At the DFT (LDA) level, orthorhombic VRh (#65) ((001)-plane biaxial strain: -3%) shows a calculated band gap of 0.00 eV.
At the PET-MAD-S 1.6 (machine-learned potential) level, tetragonal CoNb6 (#139) (-0.75% [001] uniaxial strain) shows an atomic volume of 16.9 Å^3/atom.
According to DFT (LDA), rhombohedral Nb4W2CoNi (#166) has an atomic volume of 15.0 Å^3/atom.
According to DFT (LDA), FePd4Au (Pmmm) (spins up-down-up-down) has a net magnetization of 0.00 μB/atom.
According to rigid-ion Morse (force field), monoclinic BaSrZn4O6 (#12) (remark: doubtful: it relaxed to a cell whose proportions differ from the given one's by over 8%) has an atomic volume of 13.1 Å^3/atom.
At the DFT-HSE06 level, MgCd6S7 (R3m) (+1.5% biaxial strain in the (0001) plane, other dimensions held) shows a calculated band gap of 2.29 eV.
At the DFT-PBEsol level, HfTi2Zn2Al2 (Cm) (Cm order with 50% unlike pairs) shows a ΔH_f of -0.32 eV per atom.
According to DFT-PBEsol, tetragonal BaLa2MgS5 (#140) has a m_h* (harmonic average over directions) of 0.686 mₑ.
According to r2SCAN+D3(BJ), monoclinic C10H4N2S2 (#14) ((010)-plane biaxial strain: +1%) has a m_h* (harmonic average over directions) of 2.694 mₑ.
At the DFT-PBEsol level, tetragonal ScInAl2N4 (#123) shows a single-crystal elastic constant C33 of 374.3 GPa, a single-crystal elastic constant C44 of 187.7 GPa, a Hill-averaged Poisson ratio of 0.220, a v_L (polycrystal) of 8.821 km s⁻¹, a transverse elastic wave velocity in the polycrystal of 5.287 km s⁻¹ and a Debye temperature from elastic constants of 798.7 K.
At the r2SCAN+rVV10 level, monoclinic BaSrTl4Se4 (#10) shows a calculated band gap of 1.57 eV.
According to mBEEF, C2F6Se (P21/m) (at 1.5 GPa) has a calculated minimum direct energy gap of 3.414 eV.
According to DFT-PBEsol, rhombohedral Na2Hg2CaBi2 (#166) ((0001)-plane biaxial strain: +2%) (remark: doubtful) has a total energy per atom referenced to zero strain of 4.920 meV/atom.
In experiments on InN (wurtzite, P63mc), the electron mass is 0.07 m_e (band-edge, recommended value). According to MVS, InN (R3m) has a CBM effective mass of 0.04 mₑ.
According to DFT-PBEsol, orthorhombic MnCu2 (#63) has a ΔH_f of 0.14 eV per atom.
According to DFT (LDA), trigonal NiCu (#156) (under 4 GPa) has a DOS within ~0.2 eV of E_F of 1.119 states/eV per atom, an average electron speed at the Fermi level of 2.510 10⁵ m/s, a DOS spin polarization near E_F of -54.60 % and a highest spin moment of any atom of 0.382 μ_B.